Calculated properties

We ran r2SCAN on Ba3Ga2O6 (Cmc2_1, #36) (no spin) and found that its mean atomic volume is 17 Å³/atom. When MgZn4Te5 (P3m1, #156) is calculated with AMSET without the carriers' screening of phonons (r²SCAN's bands fitted to HSE06's, with spin-orbit coupling), the n-type carrier mobility at 600 K computed with AMSET is 199 cm² V⁻¹ s⁻¹, the maximum n-type power factor at 600 K (AMSET) is 6.0 μW/(cm K²), the AMSET thermopower at n = 10¹⁹ cm⁻³ and T = 600 K is -170 μV K⁻¹, the maximum n-type thermoelectric figure of merit at 600 K for an assumed κL is 0.26, the μe (AMSET, 600 K, second-best axis) is 228 cm² V⁻¹ s⁻¹ and the intrinsic electron–polar-phonon scattering rate at 600 K is 48.5 per ps.